Calculated properties

Crystal, Space group, Case, Theory, Remark, Result
BaRhAsO6, P312, at 600 K, r2SCAN, -, lattice thermal conductivity (a) 4.1 W/(m K); lattice thermal conductivity (b) 4.1 W/(m K); lattice thermal conductivity (c) 1.9 W/(m K)
Sr5CaO6, C2/m, at 600 K, r2SCAN, -, lattice thermal conductivity 3.2 W/(m K); isotopically pure lattice thermal conductivity 3.2 W/(m K); lattice thermal conductivity in 100 nm grains 2.3 W/(m K); lattice thermal diffusivity 1.3 mm²/s; isochoric heat capacity 2.42 MJ/(m³ K); heat capacity weighted anharmonic linewidth percent of frequency 7.6
La2ZnTi3O10, I-4m2, -, r2SCAN, -, elastic constant (C11) 338 GPa; elastic constant (C12) 97.4 GPa; elastic constant (C13) 115 GPa; elastic constant (C33) 147 GPa; elastic constant (C44) 65.8 GPa; elastic constant (C66) 100 GPa
ordered Ba0.75Sr2.25AlO4F, P422, at 600 K, r2SCAN, -, lattice thermal conductivity (a) 1.3 W/(m K); lattice thermal conductivity (b) 1.3 W/(m K); lattice thermal conductivity (c) 1.2 W/(m K)
Ba3Sc(CO3)F7, Cmcm, electron carriers, HSE06 + spin-orbit coupling, "The electrons are so heavy that they may hop rather than move in bands, which the calculation assumes", Seebeck coefficient at 600 K (doping 1e+18 per cm³) -790 μV/K; Seebeck coefficient at 600 K (doping 1e+19 per cm³) -592 μV/K; Seebeck coefficient at 600 K (doping 1e+20 per cm³) -393 μV/K; Seebeck coefficient at 600 K (doping 1e+21 per cm³) -192 μV/K
Ba3SnS4, Pmm2, -, r²SCAN and r²SCAN+rVV10, -, highest polar longitudinal frequency 262 cm-1
Bi2(SO4)(TeO3)2, C2/c, -, r2SCAN, -, "rms displacement at 298 K (Bi, a) 0.129 Å; rms displacement at 298 K (Bi, b) 0.106 Å; rms displacement at 298 K (Bi, c) 0.098 Å; rms displacement at 298 K (Te, a) 0.105 Å; rms displacement at 298 K (Te, b) 0.113 Å; rms displacement at 298 K (Te, c) 0.093 Å"
NbVO4, C2/m, at 300 K, r²SCAN+U, -, lattice thermal conductivity (a) 11 W/(m K); lattice thermal conductivity (b) 18 W/(m K); lattice thermal conductivity (c) 10 W/(m K)
HfSn2F8, C2/m, hole carriers, HSE06 + spin-orbit coupling, -, highest power factor over relaxation time (300 K) 6.9 ×10¹⁰ W/(m K² s); highest power factor over relaxation time (600 K) 18 ×10¹⁰ W/(m K² s); highest power factor over relaxation time (900 K) 23 ×10¹⁰ W/(m K² s)
TiTa2O6, P4_2/mnm, at 600 K, r²SCAN+U, -, lattice thermal conductivity 4.0 W/(m K); isotopically pure lattice thermal conductivity 4.0 W/(m K); lattice thermal conductivity in 100 nm grains 3.3 W/(m K); lattice thermal diffusivity 1.2 mm²/s; isochoric heat capacity 3.27 MJ/(m³ K); heat capacity weighted anharmonic linewidth percent of frequency 5.0
rock-salt TbSb, -, hole carriers, HSE06, -, Seebeck coefficient at 600 K (doping 1e+18 per cm³) -8 μV/K; Seebeck coefficient at 600 K (doping 1e+19 per cm³) -8 μV/K; Seebeck coefficient at 600 K (doping 1e+20 per cm³) -7 μV/K; Seebeck coefficient at 600 K (doping 1e+21 per cm³) 8 μV/K
KHC4O4Cl2, P1, -, HSE06, -, electronic permittivity 2.58; refractive index 1.61; birefringence 0.229; reflectance below the gap 0.054; electronic polarisability 14.5 Å³ per formula unit
ordered Zr0.75Ti0.25O2, I-42m, -, r2SCAN, -, highest mode slope 2.2 cm-1/GPa; highest mode Gruneisen parameter 0.59; least Gruneisen parameter of modes from 50 cm-1 -1.0; bulk modulus 198 GPa
ordered Mg0.5Cd0.5S, P3m1, electron carriers, HSE06 + spin-orbit coupling, -, Seebeck coefficient at 600 K (doping 1e+18 per cm³) -392 μV/K; Seebeck coefficient at 600 K (doping 1e+19 per cm³) -203 μV/K; Seebeck coefficient at 600 K (doping 1e+20 per cm³) -66 μV/K
AgCuCdSiTe4, I-4, -, HSE06 + spin-orbit coupling, -, undoped Seebeck coefficient (600 K) -418 μV/K; undoped Seebeck coefficient (900 K) -261 μV/K
BaSrAuSb, F-43m, -, r²SCAN+rVV10 and r²SCAN, -, largest shear thickness coupling k2 0.2 %; largest clamped film e31f 0.12 C/m²; largest harvesting figure 0.06 GPa